DFT results

[DFT (PBE)] Mn₂SrAs₂ (No. 164), (112̄0) face, 5.9 Å film (remark: not the ground state; doubtful: it includes the strain energy of another functional's geometry): surface energy = 0.66 J m⁻²
[DFT (PBEsol)] L10 NiFe, (110) face, 8.7 Å film: surface energy = 2.79 J m⁻²
[r2SCAN meta-GGA] NbAs2 (I4/mmm), (110) surface, 4.8 Å film (remark: doubtful: it includes the strain energy of another functional's geometry): surface energy = 0.82 J m⁻²
[EAM (force field)] CuCoTi₂ (No. 11), (010) face, 7.5 Å film: surface energy = 1.77 J m⁻²
[DFT (PBEsol)] ZrCrN₂ (No. 123), (110) face, 6.6 Å film: surface energy = 1.34 J m⁻²
[WC] ordered Ge₀.₅Si₀.₅O₂ (No. 65), (100) face, 6.1 Å film (remark: doubtful: it includes the strain energy of another functional's geometry): surface energy = 1.16 J m⁻²
[DFT (PBE)] ZnCuPt₂ (No. 225), (110) face, 8.5 Å film (remark: doubtful: it includes the strain energy of another functional's geometry): surface energy = 1.41 J m⁻²
[DFT-LDA] NaCl-type cadmium selenide, (110) face, 8.0 Å film: surface energy = 0.63 J m⁻²
[PET-OMat-S (machine-learned potential)] Mg₃H₂Cl₄ (No. 139), (100) face, 3.6 Å film: surface energy = 0.27 J m⁻²
[BLYP] W₃SiGe₅ (No. 42), (010) face, 21.2 Å film (remark: doubtful: it includes the strain energy of another functional's geometry): surface energy = 0.93 J m⁻²
[r²SCAN+D3(BJ)] KH (Fm-3m), (001) surface, 22.4 Å film (remark: doubtful: it includes the strain energy of another functional's geometry): surface energy = 0.23 J m⁻²
[PBE+U] Cu₄OS (No. 215), (110) face, 6.4 Å film: surface energy = 0.61 J m⁻²